Calculated properties

RhIn2S4 (space group Imma), neutral In interstitial, 28-atom cell, from the pure elements / MS-B86bl (remark: doubtful: it includes the strain energy of another functional's geometry) / defect formation enthalpy ΔH_f 1.13 eV
Al3Ir4Fe (space group P4/mmm), neutral iron on the aluminum site (Fe_Al) (site 3 of 3), pure-element reservoirs, 32-atom supercell / DFT (r2SCAN) / defect formation enthalpy ΔH_f 1.70 eV
MgScRhPd (space group F-43m), (110) surface, 11.2 Å film / DFT-PBEsol / E_surf 1.52 J m-2
Cu3Mg2Ge (space group P63/mmc), nickel at the copper position (Ni_Cu), 1 out of 18 / hybrid DFT (HSE06) / average DOS within approximately ±0.4 eV of the Fermi level 0.174 states/eV per atom
stannite ZnCu2GeS4 (space group I-42m), cobalt at the copper position (Co_Cu), 1 out of 10 / vdW-DF-cx / net spin magnetisation per cell 2.074 Bohr magnetons / highest spin magnetic moment among all atomic sites 1.732 Bohr magnetons
Ba3SiO5 (space group I4/mcm), rhenium at the silicon position (Re_Si), 1 out of 4 / DFT-PBEsol (remark: doubtful) / theoretical widest gap in the density of states around E_F 0.799 eV
SnCu2MgSe4 (space group Pmn21), (110) face, 10.6 Å slab / DFT-PBEsol / E_surf 0.30 J m-2
MgZn2S3 (space group Imm2) / LAK (remark: doubtful: it includes the strain energy of another functional's geometry) / heat of formation -1.30 eV/atom
FePdP (space group P4/nmm), As substituting for P, 1 in 8 / MVS / average DOS within approximately ±0.4 eV of the Fermi level 0.759 states/eV per atom / spin polarisation in the vicinity of the Fermi level -67.51 % / net spin magnetisation per cell 7.677 Bohr magnetons / highest spin magnetic moment among all atomic sites 1.189 Bohr magnetons
CdAl4P4Se (space group R3m), neutral P vacancy (site 3 of 4), 40-atom cell / DFT (LDA) (remark: doubtful: the moment doesn't fit the electron count, so bands are partly filled on this k-mesh) / net spin magnetisation per cell 0.556 Bohr magnetons / highest spin magnetic moment among all atomic sites 0.033 Bohr magnetons
LaAuO3 (space group P21/m), (100) surface, 11.4 Å film / DFT-PBEsol / CBM depth below vacuum 2.58 eV
Al3ZnMg3Ge2 (space group P31m), neutral magnesium self-interstitial (Mg_i), pure-element reservoirs, 27-atom supercell / DFT (LDA) (remark: doubtful: it includes the strain energy of another functional's geometry) / defect formation enthalpy ΔH_f 2.35 eV
SnCaF6 (space group Fm-3m), indium at the tin position (In_Sn), 1 out of 4 / DFT (LDA) / theoretical widest gap in the density of states around E_F 5.336 eV / theoretical highest occupied to lowest unoccupied eigenvalue gap 0.000 eV
VGeSb (space group P4/nmm), (100) surface, 9.0 Å film / PET-OMat-S (machine-learned potential) / E_surf 1.18 J m-2
Sn7CdO8 (space group Amm2), neutral tin vacancy (V_Sn) (site 3 of 5), pure-element reservoirs, 32-atom supercell / SCAN+rVV10 (remark: doubtful: it includes the strain energy of another functional's geometry) / defect formation enthalpy ΔH_f 2.20 eV
NiPt2Ti3Ge3 (space group Imm2), indium at the germanium position (In_Ge) (next to 2 Ni, 2 Pt and 6 Ti), 1 out of 12 / DFT (r2SCAN) / ΔE_sub 1.46 eV
Hf4S2Se5Te (space group Pm), O substituting for Se (site 5 of 5), 1 in 10 / HSE06+D3(BJ) / theoretical widest gap in the density of states around E_F 0.495 eV / theoretical highest occupied to lowest unoccupied eigenvalue gap 0.495 eV
Al2InSc3N6 (space group C2/m), neutral indium on the scandium site (In_Sc) (site 2 of 2), pure-element reservoirs, 36-atom supercell / PET-OMat-S+D3(BJ) (machine-learned potential) / defect formation enthalpy ΔH_f 4.95 eV
CuAuRb2Te2 (space group C2/m), (100) face, 8.0 Å slab / HISS+SOC / CBM depth below vacuum 1.83 eV
SrMgAg (space group Pnma), (100) surface, 7.7 Å film / PET-MAD-S 1.6 (machine-learned potential) / E_surf 0.74 J m-2
Bi12As4SbS23 (space group Cm) / DFT (r2SCAN) / highest spin magnetic moment among all atomic sites 0.243 Bohr magnetons
Zn2HgTe3 (space group Cc) / MACE-MPA-0 (machine-learned potential) / heat of formation -0.39 eV/atom
Ir2WNb (space group Pmmm) / hybrid DFT (HSE06) / average DOS within approximately ±0.4 eV of the Fermi level 0.543 states/eV per atom
FeSrCaBaO6 (space group I-4) / vdW-DF / average DOS within approximately ±0.4 eV of the Fermi level 0.505 states/eV per atom / spin polarisation in the vicinity of the Fermi level -49.49 % / highest spin magnetic moment among all atomic sites 2.312 Bohr magnetons
Ga5InP3As3 (space group Pmm2), germanium at the arsenic position (Ge_As) (site 1 of 2), 1 out of 6 / r2SCAN+D3(BJ)-ATM / ΔE_sub 1.52 eV
Pd3IrSc4 (space group P4/mmm), neutral scandium vacancy (V_Sc) (next to 8 Pd and 6 Sc), pure-element reservoirs, 32-atom supercell / PET-OMAD-S (machine-learned potential) / defect formation enthalpy ΔH_f 2.49 eV
ordered Hg0.4Zn0.6S0.4Te0.6 (space group Imm2) / PET-OMat-S+D3(BJ) (machine-learned potential) / volume per atom 27.0 A^3/atom
Cu2Nb (space group P63/mmc), neutral copper vacancy (V_Cu) (site 2 of 2), 36 atoms per supercell / DFT (r2SCAN) / average outward relaxation of the first-neighbor shell around the defect -0.076 angstrom / maximum change in position of a host atom 0.080 angstrom
ReMo3S6Te2 (space group Pmm2), neutral sulfur vacancy (V_S) (site 3 of 3), 24 atoms per supercell / r2SCAN+D3(BJ) / average DOS within approximately ±0.4 eV of the Fermi level 0.324 states/eV per atom
Al3Co5Fe4 (space group Imm2) / hybrid DFT (HSE06) / theoretical E_g 0.00 eV
GaCuV2 (space group P21/m) / r2SCAN+D3(BJ) / volume per atom 12.9 A^3/atom
Co2CaP2 (space group P3221) / HISS (remark: doubtful: the k-points may have missed a band edge, or a crossing of bands) / theoretical widest gap in the density of states around E_F 0.903 eV / theoretical highest occupied to lowest unoccupied eigenvalue gap 0.903 eV